DFT results

Fe10CoNi (P-1) by PBEsol (remark: doubtful: it relaxed to a cell whose proportions differ from the given one's by over 8%) → Fe5Co–Fe5Ni mixing energy (C2/m endmembers as reference) 1.301 meV/atom, Poisson's ratio from the Hill-averaged bulk and shear moduli 0.291, v_L (polycrystal) 6.007 km/s, transverse acoustic velocity v_T in polycrystalline form 3.263 km/s, Debye temperature from elastic constants 486.6 K